Within HSE, the Hf-vacancy pair (HfLa–VO) in hexagonal La2O3 (space group P-3m1, trigonal) (charge -2, spin 3/2, on the O site with 4 La at a mean 2.39 Å, about C3v symmetry, nucleus: La with 6 O at 2.39 to 2.97 Å, with the most spin, mean of 3 alike) (remark: hardly checked against measurements for such a metal; the ground state is unsure; the orbital term is left out, and may be large; the isotropic part lacks core polarization) is found to have an isotropic ¹³⁹La hyperfine coupling a of 62.5 MHz and an axial ¹³⁹La hyperfine coupling b (A∥ = a + 2b) of 5.71 MHz.